Computed values

| Crystal | Space group | System | Method | Remark | Result |
|---|---|---|---|---|---|
| the reaction Ti(N(CH3)2)(NH2)* → Ti(N(CH3)2)(NH)* + H* on N/Ti-terminated TiN(100) | - | - | harmonic transition-state theory on r2SCAN+rVV10//rev-vdW-DF2 | the same calculation in rev-vdW-DF2 missed its lab check on barriers; the barrier may be too low, as DFT didn't follow the whole path | lg(k_fwd/s⁻¹) at 200 °C 5.1; lg(k_fwd/s⁻¹) at 300 °C 6.4; lg(k_fwd/s⁻¹) at 400 °C 7.4; log10(k_rev/s⁻¹) at 300 °C, per site at unit coverages 10.0 |
| ZrMoSi | Pnma | r2SCAN structure, axes b < a < c | HSE06 + Boltzmann transport with a constant relaxation time | the same calculation in r2SCAN missed its lab check on Hall coefficients for a constant mean free path; a component's sign depends on the scattering that is assumed | ordinary Hall coefficient R_0 at 295 K in a weak field parallel to a (negative for electron-like carriers) 0.047 ×10⁻¹⁰ m³/C; low-field ordinary Hall constant at 295 K for a field applied along the b direction (positive if hole-like) -7.88 ×10⁻¹⁰ m³/C; low-field ordinary Hall coefficient R_H at 295 K for B ∥ c 4.20 ×10⁻¹⁰ m³/C; orientation-averaged normal Hall coefficient at 295 K (low field, negative for n-type conduction) -1.21 ×10⁻¹⁰ m³/C |
| diamond cubic Si | Fd-3m | C on Si's site next to Zn on Si's site, charge -1, Cs but nearly C3v symmetry, local vibrational mode: the highest of 3 | r²SCAN | - | mode kinetic energy fraction on the defect C 0.81; kinetic energy fraction of the mode localised on the largest contributor of the 3 Si neighbours at 1.94 Å from the defect C 0.12; mode KE fraction on one Si at 1.94 Å from defect C (2nd highest of 3 values) 0.04; squared amplitude of the normalised mass-weighted eigenvector on a Si atom 1.94 Å from the defect C, 3rd largest of 3 such values 0.03; vibration angle of the defect's C atom from a ⟨111⟩ direction 19 degrees |
| a 4-layer stack of H-MoTe2 in AbA CaC AbA BaB stacking | - | sites lettered from the bottom, anions in capitals | rev-vdW-DF2 | not checked against measurements | VBM relative to the vacuum level above -5.009 eV; CB edge position vs. top vacuum level -4.181 eV |
| NbRh3 | P63/mmc | r2SCAN structure | r2SCAN + SOC + Boltzmann transport with a constant mean free path | the same calculation in r2SCAN missed its lab check; may not be converged | Hall carrier concentration n_H at 295 K (from the magnitude of the mean R_H) 4.96 ×10²² cm⁻³; Hall mobility at 295 K divided by the mean free path in nm 1.35 cm²/Vs |
| gaseous IrCp(CO)⁺ | - | doublet, cation of: carbonyl(cyclopentadienyl)iridium | ωB97X-D3(BJ) | - | q_Hirshfeld(Ir) 0.35 e; Cp ligand charge (Hirshfeld) 0.51 e; sum of Hirshfeld atomic charges over the CO ligand 0.14 e; integrated spin density on the Ir atom (Hirshfeld partitioning) 0.61; Hirshfeld spin population of the cyclopentadienyl (Cp) group 0.28; unpaired spin population on the carbon monoxide ligand from Hirshfeld analysis 0.11 |
| amorphous Si3N4, surface groups: 4.3 NH2/nm² + 4.3 NH/nm² | - | (cyclopentadienyl)tris(dimethylamido)hafnium adsorbed on a full inhibitor layer of 1,2,4-triazole (bound by triazole + NH2* → C2H2N3* + NH3; 3.4 per nm²), less one molecule per cell,, 1.16 nm² cell | transition-state theory on ωB97M-V//r2SCAN+rVV10 | not checked against measurements; one patch of a glass that a learned potential made; the slab has a lower form; with estimated vibrations | Arrhenius activation energy of molecular desorption at 250 °C 1.20 eV; log10 of the rate constant for non-dissociative desorption in s⁻¹ at 150 °C 4.8; log10 of the rate constant for non-dissociative desorption in s⁻¹ at 250 °C 7.6; log10 of the rate constant for non-dissociative desorption in s⁻¹ at 350 °C 9.4 |
| gaseous WF3 | - | name: tungsten trifluoride | ωB97M-V//ωB97X-D3(BJ) | a ground state's spin is unsure; spin-contaminated | cation energy change on optimisation from the neutral molecule's geometry -0.59 eV |
| wurtzite GaN | P63mc | Mn on Ga's site, net spin 3 μB at charge +1 and 4 μB at charge 0 | HISS | such values missed their lab check | FWHM at 0 K of the luminescence from electron capture by a centre of charge +1 0.53 eV |
| octafluorocyclobutane adsorbed on 4H-SiC(0001), with one OH on each top Si atom | - | coverage 1.02 per nm², intact | r2SCAN+rVV10 | an idealized termination | E_def(surface) 0.01 eV; molecular deformation energy on adsorption 0.01 eV; interaction energy of the deformed adsorbate and surface -0.41 eV; adsorption energy contribution from nonlocal vdW correlation -0.27 eV |
| CoSi2 | Fm-3m | fluorite-type structure, under a constant hydrostatic pressure of 4 GPa, in shear on (001) along [110], other stresses relaxed, stress and strain counted from the hydrostatic state | r²SCAN | - | relative volume change at 1.4% shear strain 0.0 %; relative volume change at 3.5% shear strain 0.0 %; relative volume change at 7% shear strain 0.1 %; relative volume change at 10.5% shear strain 0.2 % |
| zinc-blende-type Al0.67Sc0.33N alloyed with Zn and Ti at cation fractions of 4.17% and 4.17%, respectively | - | stress-free, one quasi-random Al28Sc16Ti2Zn2N48 cell | HSE06 on r2SCAN+rVV10 geometries | not checked against measurements | energy above the wurtzite phase 112.1 meV per formula unit |
| wurtzite AlN alloyed with Sc at 50% of cation sites, where Sc-containing and Sc-free basal cation planes alternate | - | stress-free, Al24Sc24N48 cell | GGA-PBEsol | - | static dielectric constant perpendicular to c at fixed strain 11.11; clamped static relative permittivity along the c axis 13.40 |
| low-density non-crystalline InGaZnO4 (mass density 5.53 g/cm³) | - | O atom (of a hydroxyl; neighbours In at 2.10 Å (which has 6 O), In at 2.23 Å (4 O); H at 0.974 Å; 0.97 Å from the defect) at interstitial H (charge -1; as a hydroxyl; nearest metals In at 2.6 Å, In at 2.7 Å, In at 2.9 Å, Ga at 3.1 Å and In at 3.3 Å) | HSE06 on r2SCAN geometries | such values missed their lab check; a learned potential made the glass; metals trap two of the electrons, and in HSE06 such forms are almost never as stable as charge +1; the sign means little, as η is near 1 | nuclear quadrupole coupling constant C_Q of ¹⁷O 5.84 MHz; η_Q 0.97 |
| polar orthorhombic (Pca21) ZrO2 with Gd on 6.25% of the cation sites and compensating vacancies on 1.56% of the O sites | - | (001) film at -3% biaxial strain, one quasi-random Zr30Gd2O63 cell | r2SCAN+rVV10 | - | Z*(Gd), mean 4.09 e; Z*(Zr), mean 5.37 e; Z*(O), mean -2.68 e |
| amorphous SiO2 surface at a coverage of 4.1 Si-CH3 groups per nm² | - | C atom (in a molecule with no bond to the surface; bonded to 3 H and N; one of 6 alike) of intact adsorbed HfCp(NMe2)3, coverage 0.69 per nm² | r2SCAN ΔSCF on r2SCAN+rVV10 geometries | not checked against measurements; one small patch, and a learned potential made the glass | C 1s core-level shift relative to C bonded to 3 H and one N in gas-phase CpHf(NMe2)3 -1.02 eV; ΔBE_initial(C 1s) vs. C bonded to 3 H and N in HfCp(NMe2)3(g) -0.29 eV; core-hole screening contribution to the C 1s BE shift (referenced to C with 3 H and one N as bonded neighbors in HfCp(NMe2)3 vapor) -0.73 eV |
| amorphous Ta2O5 with 4.7 OH per nm² | - | reaction C2H3O2* + H2O → AcOH + OH* at a full inhibitor layer of acetic acid (bound by AcOH + OH* → C2H3O2* + H2O; 3.9 per nm²), 1.27 nm² cell | rev-vdW-DF2//r2SCAN+rVV10 | r2SCAN+rVV10 missed its lab check on layers' densities and losses; one patch of a glass that a learned potential made; the reference surface relaxed to a lower form; the slab has a lower form | transition-state energy relative to the separated reactants -0.85 eV; ΔE, separated reactants → adsorbed products -0.86 eV; E(separated products) − E(separated reactants) 0.48 eV; ΔE_des (gaseous product) 1.34 eV |
| gaseous Sr(NH2)2 | - | - | PBE0-D3(BJ) | - | Sr-N bond distance, center to ligand 2.286 angstrom; IAO net atomic charge on the central strontium atom 1.86 e; Bader charge of the central Sr atom 1.59 e |
| AuAl | P21/m | gold-on-aluminum-site plus aluminum monovacancy pair, cell with β = 92° | PBEsol + transition-state theory with r2SCAN vibrations | the same calculation in r2SCAN missed its lab check on diffusion in compounds; a lower path may exist | lg D of the migrating defect in the [010] direction (b axis), D in cm² s⁻¹, 300 °C -8.7 |
| amorphous In-Ga-Zn oxide (In:Ga:Zn = 3:1:2) | - | O atom (bonded to 1 In, 1 Ga and 1 Zn; 3.04 Å from the defect) at an O vacancy (charge +2; the missing O was bonded to 2 In and 1 Ga; nearest metals In at 2.3 Å, In at 2.4 Å, Ga at 2.6 Å, Zn at 3.4 Å and Ga at 3.5 Å) | r²SCAN | such values missed their lab check; a learned potential made the glass | nuclear quadrupole coupling constant C_Q of ¹⁷O 5.06 MHz; η_Q 0.53 |
| methylated silica glass (SiCOH) with three Si atoms per methyl group (simulation cell Si30C10O55H30) | - | reaction Si-CH3 + NH3 → Si-NH2 + CH4 of one molecule with one Si-CH3 bond, at one 1.83 Å bond picked as typical, with the attacked Si bonded to 3 O and 1 C, and the leaving C to 3 H and 1 Si at angles of 110°, 111° and 111° to the bond | r2SCAN+rVV10 | barely checked against measurements; the glass is a bond-switching model; probably about 0.2 eV too low, to judge by coupled cluster on molecules | ΔE‡ (relative to the separated gas molecule and glass) 2.09 eV; reaction barrier measured from the molecule's most stable state beside the bond 2.47 eV |
| polar orthorhombic (Pca21) HfO2 with Y on 6.25% of the cation sites and compensating vacancies on 1.56% of the O sites | - | (111) film at +2% biaxial strain, one quasi-random Hf30Y2O63 cell | r2SCAN+rVV10 | - | calculated density 9.912 g cm⁻³; ω_eff of the polar phonons 277 cm⁻¹ |
| CNH2(ads) → NH2(ads) + C(ads) on Ru(0001) | - | - | harmonic transition-state theory on optB88-vdW//rev-vdW-DF2 | the same calculation in rev-vdW-DF2 missed its lab check on barriers | lg(k_fwd/s⁻¹) at 200 °C 0.0; lg(k_fwd/s⁻¹) at 300 °C 2.4; lg(k_fwd/s⁻¹) at 400 °C 4.1; log10(k_rev/s⁻¹) at 300 °C, per site at unit coverages 0.8 |
| F2 on O-precovered Mo(110) (half monolayer, threefold hollows, 2×1 periodicity) | - | coverage 0.89 per nm², reacted: split into 2 × F (on Mo), 1 F-F bond opened | RPBE | not checked against measurements | energy of reactive adsorption from the gas phase, negative for exothermic adsorption -6.87 eV |
| the first intermediate in the aqueous cleavage of the Si-O bond of SiF3-OSi(OH)3 (a cluster model of SiO2) by HF with HCl | - | 3 further explicit waters, etchant at 1 mol/L, its parts already together, associative path; at this point: adduct | ωB97M-V/SMD//B3LYP-D4 | - | Wiberg bond order (WBO) of the silicon–oxygen bond to the leaving group 0.68; IAO net charge q(Si) of the central atom 2.06 e; IAO partial charge of the leaving oxygen atom -1.03 e |
| MgAg2Zn | Fm-3m | - | r²SCAN | not checked against measurements | Mg s contribution to the projected density of states at the Fermi level 8 %; Mg p contribution to the projected density of states at the Fermi level 10 %; Ag s contribution to the projected density of states at the Fermi level 20 %; Ag p contribution to the projected density of states at the Fermi level 27 %; Ag d-orbital share of the PDOS at E_F 7 %; Zn s contribution to the projected density of states at the Fermi level 9 % |
| gaseous NbF4(NHMe) | - | name: tetrafluoro(methylamido)niobium | ωB97M-V//ωB97X-D3(BJ) | - | proportion of N 2p character in the vertically ionised molecular orbital 68 %; proportion of H 1s character in the vertically ionised molecular orbital 10 %; proportion of Nb 4d character in the vertically ionised molecular orbital 10 %; proportion of F 2p character in the vertically ionised molecular orbital 6 %; proportion of C 2p character in the vertically ionised molecular orbital 5 %; RMS radius of the vertically ionized orbital 1.5 angstrom |
| the gas-phase reaction AuI → Au + I | - | - | PBE0-D3(BJ) | - | interatomic distance from gold to the iodine atom of the leaving ligand in the reactant 2.487 angstrom; total Wiberg-Mayer bond index to the leaving ligand 0.97; relaxed stretching force constant of the bond being broken 199 N/m; net charge on the dissociating ligand in the undissociated reactant from Bader analysis -0.11 e; electronic bond dissociation energy without fragment relaxation 253 kJ/mol |
| adsorbed Rh4 cluster on the basal plane of monolayer 1T-PtSe2 | - | lowest form found, unreacted with the surface | GGA-PBEsol | the same calculation in r2SCAN+rVV10 missed its lab check; rests on an intact structure that is metastable against reacting with the surface | energy gain per atom on clustering of isolated adatoms (positive if clustering is favorable) 0.68 eV; dissociation energy for loss of one atom as an isolated adatom 1.47 eV; excess energy per atom relative to the bulk metal 2.13 eV; E_b = (E_slab + n E_atom − E_cluster/slab)/n 4.55 eV |
| β-Ga2O3 | C2/m | Sn_Ga, octahedral Ga site, charge +1, no free-carrier scattering, 1e20 defects/cm³ | HSE06 (partly with r2SCAN force constants) + T-matrix and Boltzmann transport | the same calculation in r2SCAN missed its lab check on dopants that give free carriers; the longest shear waves are probably too slow | average phonon-defect scattering rate at 1 THz due to the mass difference only 0.042 ns⁻¹ |
| H at an interstitial site in amorphous In-Zn oxide (In:Zn = 1:3 at. ratio) | - | 153-atom sample no. 4 | HISS | a learned potential made the glass; not checked against measurements | E_CBM − ε(+1/-1) for the lowest-energy site at each q (hydride only at q = -1) -0.64 eV; E_C − ε(+1/-1) with each charge state at its lowest-energy site -0.64 eV |
| NiAl | Pm-3m | Ga on Al's site | RPBE | not checked against measurements | formation energy relative to the most stable Ga site in the extreme Ni-rich limit, where a native defect has zero formation energy 0.00 eV; formation energy relative to the most stable Ga site in the extreme Al-rich limit, where a native defect has zero formation energy 0.00 eV; formation energy above that of the most favorable Ga site, for chemical potentials at the middle of their allowed range 0.00 eV |